Simulation summary

Task: estimate the harmonic transition-state theory on RPBE//rev-vdW-DF2 result for O3* dissociation to O2* + O* on PF3/Ru(0001) with 2.9 PF3 species/nm² (1.02 nm² of surface per periodic cell) (remark: an adsorbed state may be short-lived; no saddle was found on the path).
Answer: log10 of the backward rate constant in s⁻¹ (300 °C, per site at unit coverages) -30.5

Task: estimate the r2SCAN+rVV10 result for the band of the O-H stretch of weakly hydrogen-bonded OH bonded to Hf (one mode per cell) at the reacting site before the step O-Hf(C5H5)(OH)2* + H2O → O-Hf(OH)3* + CpH (earlier: HfCp(NMe2)3 binds at O-H and loses NMe2 as HNMe2, then H2O replaces the grafted group's NMe2 with OH, releasing HNMe2 (twice)) on α-cristobalite SiO2(101) with a single-silanol density of 4.9 nm⁻² (cell covering 1.6 square nanometres) (remark: such values missed their lab check in r2SCAN+rVV10).
Answer: harmonic wavenumber 3707 cm-1 and harmonic wavenumber with D in place of H 2698 cm-1